First-principles data

Q: What does PBEsol at r2SCAN's lattice give for a pair made of substitutional As and a Si interstitial in Si-I (charge +1, C1 but nearly Cs symmetry) (remark: the structure may be metastable in r2SCAN; further local modes may be missing)?
A: The smallest bond distance r(Si–Si) at the defect (single-k-point sampling, 64-site cell) is 2.319 Å.